ordered Cs0.5Na0.5I (#129) / MS0 / theoretical E_gap 4.28 eV
KZrAsO5 (#15) / DD-RSH-CAM / theoretical E_gap 7.02 eV
YAlF6 (Fm-3m) / DFT-LDA / theoretical E_gap 7.25 eV
SrCuGe2 (#166) / HSE06 hybrid DFT / theoretical E_gap 0.00 eV
InO (indium monoxide) (#139), (001) plane strained biaxially by +2% / r2SCANh / theoretical E_gap 1.32 eV
RuCo2Ni2 (#12) / HSEsol / theoretical E_gap 0.00 eV
ordered AlP0.8As0.2 (#82) / RS-DDH / theoretical E_gap 2.21 eV
Cs3La3TeS5 (#8) / TM / theoretical E_gap 2.41 eV
Au2AgZn (#123), at 12 GPa / HSE06 hybrid DFT / theoretical E_gap 0.00 eV
K2CaCdSb2 (#115) / r2SCAN+rVV10 / theoretical E_gap 1.06 eV
CaCu (#63), with the lattice vectors of SrCu / r2SCAN meta-GGA / theoretical E_gap 0.00 eV
CsKPdGe2 (#187), (10-10) plane strained biaxially by +2% / HSE06 hybrid DFT / theoretical E_gap 0.87 eV
CoPd3Si8 (#65) / HSE06 hybrid DFT / theoretical E_gap 0.00 eV
ordered Ge0.75Si0.25 (#156), (0001) plane strained biaxially by +2% / AM05 / theoretical E_gap 0.00 eV
TiSi3C4 (#38), +2.25% uniaxial deformation along [010] / DD-r2SCANH / theoretical E_gap 2.31 eV
Rb2AuF (#166) / DD-RSH-CAM+SOC / theoretical E_gap 3.15 eV